DFT results

* PdRu6 (C2/m): DFT-r2SCAN calculated E_gap 0.0 eV